## Pt3 Se10 Zr2 in C2/m
rVV10 results
bulk modulus: 38 GPa

## Fe1 Rh1 Ta1 Zn1 in F-43m
MACE-MPA-0 (machine-learned potential) results
bulk modulus: 223 GPa

## C1 S1 Sc4 Se2 in Cmmm
r²SCAN results
bulk modulus: 101 GPa

## Mg1 Ni4 Sr2 Zn5 in Cmmm
PET-OMat-S (machine-learned potential) results
bulk modulus: 71 GPa

## Ba3 O12 Ta4 in Im-3m
MACE-MPA-0 (machine-learned potential) results
bulk modulus: 174 GPa

## Al2 Ga1 In1 Se6 in Cm
rev-vdW-DF2 results
bulk modulus: 34 GPa

## half-Heusler HfRhAs in F-43m
GGA-PBEsol results
bulk modulus: 169 GPa

## K1 Li1 Te1 in P4/nmm
r²SCAN results
bulk modulus: 21 GPa